Calculated properties

- hexagonal La-Ni-Pd-Sn compound La₃Ni₂PdSn₃ (space group P-62m, hexagonal): r²SCAN magnitude of the Ni quadrupole coupling constant 30.1 MHz, Ni NQR frequency ν_NQR (highest line) 15.1 MHz, EFG Vzz (Pd) 2.07 ×10²¹ V/m², Pd quadrupolar asymmetry parameter ηQ 0.00, magnitude of the Pd quadrupole coupling constant 33.0 MHz, Pd NQR frequency ν_NQR (highest line) 9.89 MHz